DFT results

[RPBE] Ir (fcc) sigma-3 (111)[1-10] symmetric tilt grain boundary containing P, one impurity atom per 0.77 nm² (remark: the same calculation in r2SCAN missed its lab check): segregation energy at the most stable site, relative to a substitutional site in bulk Ir (negative = favorable segregation) = -0.18 eV
[DFT-r2SCAN] Ti at the coincidence interface between Ir(111) and Ti-terminated TiN(111), substituting on the most open Ir site, one solute atom per 1.02 nm², matched at 16:13 surface cells, rotated by 13.9°, TiN strained by 0.8% and 0.8% (remark: not checked against measurements; an idealized interface, with no sites tried inside the TiN): solute segregation energy, referenced to a substitutional site in bulk Ir (negative values favour segregation) = 1.58 eV